DFT results

With Boltzmann equation in r2SCAN, with Sr's mass set to 137.3, we obtain for CaFe2O4-type strontium yttrate (temperature: 600, mass of: Sr, mass: 137.3) a Tr(κ_ph)/3 at T = 600 K from the phonon Boltzmann equation at the r2SCAN level, with one atomic species assigned a different mass of 2.14 W/mK, a largest principal value of the r2SCAN BTE lattice thermal conductivity tensor at 600 K with the mass of one element artificially altered of 3.35 W/mK, a smallest principal component of the lattice thermal conductivity tensor at 600 K from the Boltzmann transport equation with r²SCAN and a modified mass for one element of 1.44 W/mK, a lattice thermal conductivity anisotropy κ_max/κ_min at 600 K with one element's mass changed (BTE, r2SCAN) of 2.32, an orientationally averaged lattice thermal conductivity κ_l at 600 K with monoisotopic elements and mass substitution on one species (Peierls–Boltzmann equation, r2SCAN) of 2.14 W/mK and a mean fractional linewidth ⟨Γ/ω⟩ at T = 600 K from the phonon BTE (r2SCAN, one element assigned a different mass) of 5.55 %.